Simulation summary

trechmannite (AgAsS2), hole transport by HSE06 with spin–orbit coupling -> maximum S²σ/τ at room temperature 25 ×10¹⁰ W/(m K² s), maximum S²σ/τ at 600 K 38 ×10¹⁰ W/(m K² s), maximum S²σ/τ at 900 K 44 ×10¹⁰ W/(m K² s)
YNi4As2 [P42/mnm] by DFT (r2SCAN) -> phonon energy at which the cumulative resistivity at 77 K reaches 50% of its total 16 meV
monoclinic Mg2 Ni1 O8 Ta2 [C2/c] by r2SCAN+U (remark: without LO-TO splitting) -> highest optical phonon frequency at Γ 865 cm^-1
orthorhombic Pt3 Sc2 Si2 [Pbam] by r2SCAN with spin–orbit coupling (remark: The undoped crystal's own electrons and holes change the coefficient by 10 μV/K or more up to 10²¹ per cm³ at 300 K, up to 10²¹ at 600 K and up to 10²¹ at 900 K, and the second set's often at heavier doping and lower temperature too. Those values hang on the overlap, and on giving electrons and holes the same relaxation time. HSE06 gives these bands no gap) -> intrinsic Seebeck coefficient along the c axis at room temperature 6 μV/K, intrinsic Seebeck coefficient along the c axis at 600 K 9 μV/K, intrinsic Seebeck coefficient along the c axis at 900 K 6 μV/K
rhombohedral ordered Ga0.5Al0.5P [R3m] by DFT (r2SCAN) -> rms atomic displacement of gallium per Cartesian direction at 298 K 0.084 Å, rms atomic displacement of aluminum per Cartesian direction at 298 K 0.084 Å, rms atomic displacement of phosphorus per Cartesian direction at 298 K 0.079 Å
tetragonal Ba3 O5 Sc2 Te1 [P4/mmm], 600 K by DFT (r2SCAN) -> phonon thermal conductivity (κ_ph) 2.0 W/mK, isotope-pure lattice thermal conductivity (LTC) 2.0 W/mK, polycrystalline lattice thermal conductivity (100 nm grain size) 1.7 W/mK, thermal diffusivity due to phonons 0.96 mm²/s, C_V/V 2.09 MJ/(m³ K), heat-capacity-weighted relative anharmonic linewidth (% of phonon frequency) 5.5
tetragonal AISe by r2SCAN+rVV10 -> mean phonon frequency ⟨ω⟩ for Ag atoms 73 cm^-1, mean phonon frequency ⟨ω⟩ for In atoms 122 cm^-1, mean phonon frequency ⟨ω⟩ for Se atoms 148 cm^-1
hexagonal La1 Mg2 P3 Zn1 [P6_3/mmc] by DFT (r2SCAN) -> mean phonon frequency ⟨ω⟩ for La atoms 113 cm^-1, mean phonon frequency ⟨ω⟩ for Mg atoms 233 cm^-1, mean phonon frequency ⟨ω⟩ for Zn atoms 128 cm^-1, mean phonon frequency ⟨ω⟩ for P atoms 253 cm^-1